DFT results

low-density a-InGaZnO4 model with ρ = 5.24 g·cm⁻³, O atom (bonded to 2 In and 2 Zn; 3.57 Å from the defect) at an O vacancy holding one H (charge -1; as H on metal; the missing O was bonded to 2 In, 1 Ga and 1 Zn; nearest metals Zn at 1.8 Å, Ga at 1.9 Å, In at 2.0 Å, In at 2.6 Å and In at 3.8 Å) by r2SCAN (remark: not checked against measurements; a learned potential made the glass; it may ionize in a larger cell; metals trap two of the electrons, and in HSE06 such forms are almost never as stable as charge +1; without the cell's charged background, about 0.2 eV higher per unit of positive charge; with the core hole its sign may differ) => initial-state O 1s binding-energy shift (relative to its element's mean in the defect-free film) -0.16 eV, initial-state O 1s binding-energy shift (relative to the same atom without the defect) -0.06 eV
WAl5 [P6322], (10-12) surface, outer planes as cut: Al2/AlW/Al2/Al2 at depths of 0.0/0.5/1.0/1.5 Å by rev-vdW-DF2 (remark: not checked against measurements) => surface energy (at mid-range chemical potentials) 2.07 J/m2, surface energy (Al-poor limit) 2.08 J/m2, surface energy (Al-rich limit) 2.05 J/m2
Al3Sc [Pm-3m], P bound to the Al vacancy, P next to 4 Sc and 8 Al by r2SCAN => vibrational energy ħω of P in the fixed host (lowest of three modes) 9 meV, vibrational energy ħω of P in the fixed host (middle of three modes) 24 meV, vibrational energy ħω of P in the fixed host (highest of three modes) 24 meV
2H-WS2 (P63/mmc) with As on 1.56% of the S sites (5.7×10²⁰ cm⁻³), bulk layered crystal, periodic array of neutral dopants, at the undoped r2SCAN+rVV10 lattice, no spin-orbit coupling by LAK on r2SCAN+rVV10 geometries (remark: not checked against measurements) => Fermi level below the valence band edge 0.341 eV, Fermi level below the conduction band edge 1.488 eV